DFT results

Formula & Symmetry & Case & observed & Method & Remark & Result \\
\hline
AlCu$_2$Ta(110) surface & P4/mmm, tetragonal & 10.1 Å film & - & DFT (LDA) & doubtful: it includes the strain energy of another functional's geometry & surface formation energy 2.1 J/m^2 \\
AlCo$_2$Si(110) surface & P4/mmm, tetragonal & 15.2 Å film & - & hybrid DFT (HSE06) & - & computed electronic band gap 0.0 eV \\
Al$_2$InP$_3$ & C2/m, monoclinic & - & - & DFT (r2SCAN) & - & average distance from Al to its 4 nearest neighbors 2.460 Å \\
Al$_4$Au$_3$Sr$_2$Sb & P$\bar{4}$m2, tetragonal & Zn incorporated on the Au sublattice (4-fold site), 1 in 12 & - & DFT (LDA) & - & density of states within about 0.4 eV of the Fermi energy 0.418 states/eV per atom \\
La5AgTe8 & I-4 & neutral Te vacancy (site 1 of 2), 28-atom cell & - & hybrid DFT (HSE06) & - & computed width of the largest electronic gap close to E$_F$ 1.334 eV; computed ε(lowest unoccupied) − ε(highest occupied) 0.000 eV \\
AuYSi & - & (001) thin film, about 12 Å thick (on the ordered crystal's own axes), with Gd for the outermost Y & - & hybrid DFT (HSE06) & - & computed electronic band gap 0.0 eV \\
Nb$_2$Ta$_3$TiC$_3$ & P3m1, trigonal & neutral missing Ti atom, 36-atom cell & - & DFT (r2SCAN) & - & density of states within about 0.4 eV of the Fermi energy 0.430 states/eV per atom \\
As$_2$Se$_3$ & P$\bar{3}$m1, trigonal & 2D form, 3 layers & - & DFT (LDA) & - & hole effective mass m$_h$* harmonically averaged over directions 0.342 m₀ \\
BiWSc$_2$O$_8$(010) surface & Cmmm, orthorhombic & 3.4 Å film & - & MACE-MPA-0 (machine-learned potential) & - & surface formation energy 0.9 J/m^2 \\
BaPdAlSi2 & I-4m2 & - & - & DFT-PBEsol & - & atomic volume 20 Å³/atom \\
Pb7S3Se4 & C2/m & Cl substituting for S (site 1 of 2), 1 in 9 & - & DFT (r2SCAN) & - & a-axis lattice constant 7.514 Å; b lattice parameter 4.308 Å; c lattice constant 24.77 Å; average distance from the dopant site to its 6 nearest neighbors 3.168 Å; ΔV$_{atom}$/V$_{atom}$ 0.846 % \\
ZrTe$_3$ & P2$_1$/m, monoclinic & - & - & HSEsol & - & density of states within about 0.4 eV of the Fermi energy 0.217 states/eV per atom \\
Li$_2$O(100) surface & P4$_2$/mnm, tetragonal & 10.7 Å film & - & hybrid DFT (HSE06) & - & E$_{vac}$ − E$_{VBM}$ 4.1 eV \\
Sn$_2$IrRhBa & I$\bar{4}$m2, tetragonal & - & - & DFT (r2SCAN) & - & density of states within about 0.4 eV of the Fermi energy 0.419 states/eV per atom \\
rock-salt MgSe & Fm-3m & Si substituting for Se, 1 in 27 & undoped MgSe (zinc blende, F-43m): band gap = 4.05 eV (300 K) & DD-r²SCANH & doubtful & computed width of the largest electronic gap close to E$_F$ 1.022 eV; computed ε(lowest unoccupied) − ε(highest occupied) 1.022 eV \\
TaLaN$_2$O(110) surface & Pmc2$_1$, orthorhombic & 9.9 Å film & - & vdW-DF3-opt2 & - & E$_{vac}$ − E$_{VBM}$ 5.8 eV \\
Hf3CoGa3 & C2/m & - & - & DFT (r2SCAN) & - & atomic volume 17 Å³/atom \\
Al$_2$Au$_4$Sr$_3$(010) surface & C2/m, monoclinic & 9.1 Å film & - & hybrid DFT (HSE06) & doubtful: it includes the strain energy of another functional's geometry & surface formation energy 0.8 J/m^2 \\
ZnGaSnSb3 & Imm2 & (010) surface, 8.9 Å film & - & hybrid DFT (HSE06) & doubtful: it includes the strain energy of another functional's geometry & surface formation energy 0.6 J/m^2 \\
NiAs-type MgTe & P63/mmc & Re substituting for Mg, 1 in 18 & undoped MgTe (phase not stated): band gap = 3.49 eV & SCAN+rVV10 & - & computed width of the largest electronic gap close to E$_F$ 0.216 eV; computed ε(lowest unoccupied) − ε(highest occupied) 0.000 eV \\
TiMoReS6 & - & neutral Mo-on-S antisite (next to 1 Re and 2 Ti) in a sheet, 27-atom cell & - & r²SCAN+SOC & doubtful & vacuum work function 4.9 eV \\
ZnIn2Se4 & P3m1 & sheet, 1 layer & bulk ZnIn2Se4 (defect chalcopyrite, I-4): band gap = 1.82 eV (photoelectric) & HSE06+D3(BJ) & doubtful: the run may have ended in a false, metastable or unconverged electronic or spin state & computed electronic band gap 0.2 eV \\
Co$_3$Hf$_2$Sc$_2$(10$\bar{1}$1) surface & R$\bar{3}$m, rhombohedral & 11.2 Å film & - & r²SCAN+rVV10 & - & density of states within about 0.2 eV of the Fermi energy 0.614 states/eV per atom \\
RhCoZnSn & F-43m & (110) surface, 6.4 Å film & - & DFT-PBEsol & - & mean nearest-neighbour distance 2.561 Å; slab thickness d between the centres of the outermost atoms 4.670 Å; min. internuclear distance 2.490 Å \\
PdIrHfSc & F$\bar{4}$3m, cubic & - & - & DFT-PBEsol & - & formation energy per atom -0.9 eV per atom \\
Zr2VN2 & C2/m & (110) surface, 12.3 Å film & - & DFT-PBEsol & - & density of states within about 0.2 eV of the Fermi energy 0.570 states/eV per atom \\
damiaoite (In$_2$Pt) & - & Rh incorporated on the In sublattice, 1 in 16 & - & hybrid DFT (HSE06) & doubtful & substitutional energy 1.1 eV \\
6H-ZnS & - & Pd incorporated on the Zn sublattice (site 3 of 3), 1 in 18 & - & DFT (r2SCAN) & - & a-axis lattice constant 3.820 Å; c lattice constant 18.64 Å; average distance from the dopant site to its 4 nearest neighbors 2.389 Å; ΔV$_{atom}$/V$_{atom}$ 0.343 % \\
Mo$_2$WNb(110) surface & F$\bar{4}$3m, cubic & 4.5 Å film & - & HISS & - & vacuum work function 4.4 eV \\
AlB2-type ZrB$_2$ & - & Au incorporated on the Zr sublattice, 1 in 8 & - & DFT (LDA) & - & density of states within about 0.4 eV of the Fermi energy 0.169 states/eV per atom \\
LuAuSi & P-6m2 & Ga substituting for Si, 1 in 8 & - & hybrid DFT (HSE06) & - & density of states within about 0.4 eV of the Fermi energy 0.137 states/eV per atom \\
Li$_3$Y$_2$La & P4/mmm, tetragonal & - & - & PET-OMat-S (machine-learned potential) & - & atomic volume 27 Å³/atom \\